{"formula": "tetragonal ZnIn2Se4 (100)/cubic ZnAl2O4 (100) heterostructure", "xc": "r²SCAN+rVV10 with HSE06 band edges", "valence offset (film less substrate) [eV]": 2.86, "conduction offset (film less substrate) [eV]": -1.36}
{"formula": "tetragonal Ni6GaTe2", "sg": "I4mm", "xc": "r²SCAN", "energy of formation [eV per atom]": -0.20}
{"formula": "trigonal La2O3 (0001) on top of cubic SrTe (100)", "xc": "r²SCAN+rVV10", "work of separation [J/m²]": 0.774, "shortest distance across [Å]": 2.41, "interface dipole [eV]": -0.253}
{"formula": "P-6m2 WC(10-10) on I41/a BaWO4(001)", "xc": "r²SCAN+rVV10", "remark": "this method failed a lab check: work of separation", "work of separation [J/m²]": 0.465}
{"formula": "SnSb2Te4 on SnSe2", "xc": "HSE06 with r²SCAN's spin-orbit shift", "remark": "unreliable, as it has next to no gap", "theoretical lower sheet's gap [eV]": 1.45, "theoretical upper sheet's gap [eV]": 0.585}
{"formula": "orthorhombic BiGaO3 (010) on top of rhombohedral Sb2Te2Se (0001)", "xc": "r²SCAN+rVV10", "work of separation [J/m²]": 0.215, "shortest distance across [Å]": 3.72, "interface dipole [eV]": -0.0441}
{"formula": "cubic Pb (110)/orthorhombic Sr2GeSe4 (100) stack", "xc": "r²SCAN+rVV10 with HSE06 band edges", "remark": "this method failed a lab check: a barrier's change between two metals on one substrate", "electron barrier [eV]": 0.537, "hole barrier [eV]": 2.10}
{"formula": "2D heterostructure LaOBr/GeI2", "xc": "r²SCAN+rVV10", "binding energy [meV/Å²]": 9.80, "spacing [Å]": 3.64, "interface dipole [eV]": -0.0209}
{"formula": "rhombohedral ZnTiO3 (10-14)/orthorhombic GdAlO3 (100) heterostructure", "xc": "r²SCAN+rVV10 with HSE06 band edges", "remark": "4f levels left out", "valence offset (film less substrate) [eV]": -0.317, "conduction offset (film less substrate) [eV]": -2.39}
{"formula": "In (101) coating on Li2SiO3 (100)", "xc": "r²SCAN+rVV10 with HSE06 band edges", "electron barrier [eV]": 3.04}
{"formula": "cubic PbS (100) on top of orthorhombic BiInO3 (110)", "xc": "r²SCAN+rVV10", "work of separation [J/m²]": 0.606, "shortest distance across [Å]": 2.39, "interface dipole [eV]": 0.308}
{"formula": "PtTe2 monolayer/Ti (10-10)", "xc": "r²SCAN+rVV10 with HSE06 band edges", "remark": "the sheet didn't stay whole; this method failed a lab check: a barrier's change between two contacts, against spectra", "electron barrier [eV]": 1.16, "hole barrier [eV]": -0.505}
{"formula": "Ni (111) coating on YOF (0001)", "xc": "r²SCAN+rVV10", "remark": "this method failed a lab check: a work of adhesion's change between two substrates", "work of separation [J/m²]": 0.570, "work of adhesion (at most twice the metal's surface energy) [J/m²]": 0.569, "contact angle [degrees]": 140}
{"formula": "interface of In0.1875Al0.8125N with GaN grown on ZnO(0001)", "xc": "HSE06 with spin–orbit coupling", "electron barrier from the first layer into the second [eV]": -0.398, "theoretical first layer's gap [eV]": 3.67, "theoretical second layer's gap [eV]": 3.04}
{"formula": "interface of Si0.90625Ge0.09375 with Si0.75Ge0.25 grown on Si(001)", "xc": "HSE06 with spin–orbit coupling", "electron barrier from the first layer into the second [eV]": 0.0532, "hole barrier from the first layer into the second [eV]": -0.164, "theoretical first layer's gap [eV]": 1.05, "theoretical second layer's gap [eV]": 0.935}
{"formula": "monoclinic Ba3As14 (011)/hexagonal CdSe (10-10) heterostructure", "xc": "r²SCAN+rVV10 with HSE06 band edges", "valence offset (film less substrate) [eV]": 0.901, "conduction offset (film less substrate) [eV]": 1.20}
{"formula": "2D heterostructure LaOI/In2Se3-tet", "xc": "r²SCAN+rVV10", "binding energy [meV/Å²]": 10.4, "spacing [Å]": 3.69, "interface dipole [eV]": -0.0558}
{"formula": "tetragonal Si3Ge (112) [diamond structure (110)] on top of monoclinic Zn2V2O7 (021)", "xc": "r²SCAN+rVV10", "work of separation [J/m²]": 1.71, "shortest distance across [Å]": 1.66, "interface dipole [eV]": -0.684}
{"formula": "hexagonal Ho (10-11) on top of hexagonal Si3N4 (10-10)", "xc": "r²SCAN+rVV10", "remark": "this method failed a lab check: work of separation", "work of separation [J/m²]": 3.55}
{"formula": "tetragonal AgInS2 (101)/rhombohedral Al2O3 (01-12) heterostructure", "xc": "r²SCAN+rVV10 with HSE06 band edges", "valence offset (film less substrate) [eV]": 2.69, "conduction offset (film less substrate) [eV]": -4.05}
{"formula": "Au (111) coating on MgF2 (101)", "xc": "r²SCAN+rVV10 with HSE06 band edges", "electron barrier [eV]": 3.92}
{"formula": "cubic Nb (110) on top of cubic SiC2N4 (110)", "xc": "r²SCAN+rVV10", "shortest distance across [Å]": 2.09, "interface dipole [eV]": 0.419}
{"formula": "cubic BaTe (100) on top of monoclinic ScNbO4 (110), coincidence cell 2", "xc": "r²SCAN+rVV10", "work of separation [J/m²]": 0.649, "shortest distance across [Å]": 2.58, "interface dipole [eV]": -0.299}
{"formula": "InS", "sg": "Pnnm", "xc": "an estimate of the branch point (r²SCAN)", "height of the branch point above the valence-band top [eV]": 0.82}